Calculated properties

When Y2IrZnC in P4/mmm is calculated with DFT-r2SCAN, the C-site Vzz is -3.54 ×10²¹ V/m² and the asymmetry parameter of the electric field gradient at C is 0.00.

We ran DFT-r2SCAN on monoclinic LiSi2As3 in Cc and found that its mean Bader charge on lithium atoms is 0.85 e, its mean Bader charge on silicon atoms is 1.24 e and its mean Bader charge on arsenic atoms is -1.11 e.

We ran r²SCAN+U on monoclinic LaFeWO6 in Pc and found that its B/G is 2.53, its longitudinal wave velocity is 6.22 km s⁻¹, its transverse sound velocity is 3.16 km s⁻¹, its average sound speed v_avg is 3.54 km s⁻¹, its Debye temperature is 449 K and its minimal lattice thermal conductivity (k_min) is 1.3 W/(m K).

When triclinic RbSb2(PO4)(SO4)2 in P-1 is calculated with DFT-r2SCAN, the mh* at 7° from [1−11] is 1.7 m₀, the hole effective mass mh* at 16° from [010] is 7.9 m₀ and the hole effective mass at 21° from the normal to the bc plane is 22 m₀.

We ran r²SCAN+rVV10 shifted to the HSE06 gap on rhombohedral Cu2TcI6 in R-3 and found that its computed absorption threshold measured from the band-gap energy is 0.10 eV, its lowest photon energy with direct absorption coefficient α_dir ≥ 10 μm⁻¹ is 1.42 eV, its direct-transition absorption coefficient α(589 nm) is 24 per μm and its maximum theoretical PV efficiency for a 0.5-micrometer-thick absorber (direct absorption only) is 29.8 %.

When tetragonal Zr6ZnGa in P4/mmm is calculated with DFT-r2SCAN, the color coordinate L* is 81, the CIELAB red-green coordinate a* is 1, the color parameter b* is 4 and the chroma (C*ab) is 4.

We ran r²SCAN+rVV10 on orthorhombic Y2Te5 in Cmcm and found that its g(EF) is 0.16 per eV per atom.

When orthorhombic Zr2AlSn3 in Amm2 is calculated with DFT-r2SCAN, the color coordinate L* is 77, the CIELAB red-green coordinate a* is 0.00, the color parameter b* is -1 and the chroma (C*ab) is 1.